{"compound": "O1-NiO₂", "space_group": "P-3m1", "system": "under uniaxial strain of +3% in the [0001] direction", "method": "HSE06+D3", "conduction-band effective mass [m_e]": 0.89}
{"compound": "Rb2CdGeTe4", "space_group": "I-42m", "method": "BEEF-vdW", "E_f [eV/atom]": -0.63}
{"compound": "cubic SrVO₃", "space_group": "Pm-3m", "method": "rSCAN", "remark": "doubtful", "magnetic moment per atom [μ_B/atom]": 0.20}
{"compound": "CH₄N₂S", "space_group": "P2₁2₁2", "system": "at p = 0.5 GPa", "method": "r2SCAN+D3(BJ)", "remark": "doubtful", "unit cell dimension a [angstrom]": 3.867}
{"compound": "MnNi6Zn", "space_group": "P-6m2", "system": "-2.4% uniaxial strain along [1-100]", "method": "DFT (r2SCAN)", "remark": "doubtful", "elastic strain energy [meV atom⁻¹]": 4.545}
{"compound": "W₂MoVTe₈", "space_group": "P3m1", "system": "(0001) plane strained biaxially by -0.75%", "method": "rev-vdW-DF2", "magnetic moment per atom [μ_B/atom]": 0.06}
{"compound": "Zr₃PtNiMnAl₃", "space_group": "P-6", "method": "DFT (r2SCAN)", "volume [Å³/atom]": 16.5}
{"compound": "ordered Cs₂AgP₀.₅As₀.₅", "space_group": "Amm2", "system": "(100) plane strained biaxially by -0.8%", "method": "hybrid DFT (HSE06)", "computed minimum direct band gap [eV]": 1.647, "elastic strain energy [meV atom⁻¹]": 0.483, "mean biaxial stress (tension positive) [GPa]": -0.257}
{"compound": "Fe₂GaC", "space_group": "P-6m2", "system": "under biaxial strain of -3% in the (10-10) plane, other dimensions fixed", "method": "hybrid DFT (HSE06)", "N(E) within ~0.4 eV of EF [states/eV per atom]": 0.215, "maximum local spin moment [Bohr magnetons]": 1.820}
{"compound": "KLiHgAs", "space_group": "R3m", "method": "DFT (PBEsol)", "volume [Å³/atom]": 26.3}
{"compound": "InGeP", "space_group": "P6₃mc", "system": "(11-20) plane strained biaxially by -3%", "method": "DFT-LDA", "computed band-gap energy [eV]": 0.00}
{"compound": "SrAg3", "space_group": "R-3m", "method": "DFT (r2SCAN)", "volume [Å³/atom]": 25.1}
{"compound": "ScAgSe₂", "space_group": "P-3m1", "system": "(10-10) plane strained biaxially by +0.75%", "method": "hybrid DFT (HSE06)", "computed minimum direct band gap [eV]": 2.288, "orientationally averaged effective hole mass (harmonic average) [m_e]": 0.300, "elastic strain energy [meV atom⁻¹]": 0.736, "mean biaxial stress (tension positive) [GPa]": 0.768}
{"compound": "Li₅NI₂", "space_group": "Immm", "method": "DFT (PBEsol)", "remark": "doubtful", "conduction-band effective mass [m_e]": 0.43}
{"compound": "ordered InGaTe₁.₅Se₁.₅", "space_group": "Cm", "method": "r2SCAN+D3(BJ)", "mean first-shell distance at the Se site [angstrom]": 2.524}
{"compound": "Pb₂CdSnSe₂S₂", "space_group": "Pm", "system": "(100) plane strained biaxially by -1.6%", "method": "DFT (r2SCAN)", "unit cell dimension a [angstrom]": 7.394, "b lattice parameter [angstrom]": 4.117, "length of lattice vector c [angstrom]": 20.04, "crystallographic density Dx [g/cm³]": 7.085, "⟨dNN⟩ [angstrom]": 2.867, "distance from lead to the closest atom in its first coordination shell [angstrom]": 2.917}
{"compound": "TiZr₂C₂", "space_group": "Immm", "system": "lattice fixed to that of HfZr₂C₂", "method": "GAM", "N(E) within ~0.2 eV of EF [states/eV per atom]": 0.539}
{"compound": "ordered BeZnS₀.₅Te₁.₅", "space_group": "R3m", "method": "DFT (PBEsol)", "computed band-gap energy [eV]": 0.72}
{"compound": "BaMn₂PSb", "space_group": "I4mm", "system": "AFM, alternating (110) planes", "method": "DFT (r2SCAN)", "remark": "doubtful: it includes the strain energy of another functional's geometry", "total energy relative to the ferromagnetically initialized calculation [meV per Mn atom]": -128.0}
{"compound": "ordered MgMnS₁.₅Se₀.₅", "space_group": "Cm", "system": "+3% uniaxial deformation along [001], cell otherwise fixed", "method": "TASK", "magnetic moment per atom [μ_B/atom]": 0.00}
{"compound": "MgFePd₆", "space_group": "P4/mmm", "system": "(001) plane strained biaxially by -1%", "method": "PBEsol+DMFT", "largest lasting magnetic moment of any d shell in the paramagnetic regime [Bohr magnetons]": 2.922, "instantaneous d-shell moment (maximum over sites) [Bohr magnetons]": 3.043}
{"compound": "SnZnO₂", "space_group": "P2₁/m", "method": "r2SCAN+rVV10", "remark": "doubtful: it includes the strain energy of another functional's geometry", "E_f [eV/atom]": -1.43}
{"compound": "NbW₃Se₇Te", "space_group": "P3m1", "method": "r2SCAN+D3(BJ)", "volume [Å³/atom]": 21.5}
{"compound": "K3VTe4", "space_group": "I-43m", "method": "GW (G0W0@r2SCAN)", "computed minimum direct band gap [eV]": 1.953}
{"compound": "Ba₂MgAs₂", "space_group": "Ibam", "method": "hybrid DFT (HSE06)", "E_f [eV/atom]": -1.22}
{"compound": "SrPdO₃", "space_group": "P6₃/mmc", "system": "lattice fixed to that of BaPdO₃", "method": "hybrid DFT (HSE06)", "conduction-band effective mass [m_e]": 1.00}
{"compound": "VCo₆Ge", "space_group": "P4/mmm", "system": "(001) plane strained biaxially by -1.5%", "method": "optB86b-vdW+SOC", "N(E) within ~0.2 eV of EF [states/eV per atom]": 1.248, "maximum local spin moment [Bohr magnetons]": 1.335, "maximum on-site orbital magnetic moment (absolute value) [Bohr magnetons]": 0.103}
{"compound": "MgPd₅Al₂", "space_group": "I4/mmm", "method": "DFT (PBEsol)", "N(E) within ~0.2 eV of EF [states/eV per atom]": 0.334, "Voigt–Reuss–Hill shear modulus [GPa]": 59.12, "Young's modulus (Voigt–Reuss–Hill average) [GPa]": 157.3, "elastic constant C11 [GPa]": 221.8, "elastic constant C12 [GPa]": 108.7, "elastic constant C13 [GPa]": 134.7}
{"compound": "Hf₅Ru₃", "space_group": "P4/mmm", "method": "hybrid DFT (HSE06)", "N(E) within ~0.2 eV of EF [states/eV per atom]": 0.486, "Voigt–Reuss–Hill shear modulus [GPa]": 95.72, "Young's modulus (Voigt–Reuss–Hill average) [GPa]": 242.4, "elastic constant C11 [GPa]": 355.9, "elastic constant C12 [GPa]": 83.54, "elastic constant C13 [GPa]": 99.31}
{"compound": "Au3Ag4", "space_group": "Immm", "system": "+2.25% uniaxial strain along [100], other dimensions held", "method": "DFT (PBEsol)", "N(E) within ~0.2 eV of EF [states/eV per atom]": 0.258, "elastic strain energy [meV atom⁻¹]": 4.352, "stress along the uniaxial loading direction (positive for tension) [GPa]": 3.741}
{"compound": "Sn₃Pt₂Se₁₀", "space_group": "P-3m1", "system": "(0001) plane strained biaxially by -1%", "method": "r2SCAN+D3(BJ)", "N(E) within ~0.4 eV of EF [states/eV per atom]": 0.086, "elastic strain energy [meV atom⁻¹]": 2.291, "mean biaxial stress (tension positive) [GPa]": -1.551}
{"compound": "Pb₆SSe₄Te", "space_group": "P3m1", "system": "under biaxial strain of +2.4% in the (0001) plane, other dimensions fixed", "method": "DFT (PBEsol)", "remark": "doubtful: the gap is so narrow that the bands may be inverted", "orientationally averaged effective hole mass (harmonic average) [m_e]": 0.126}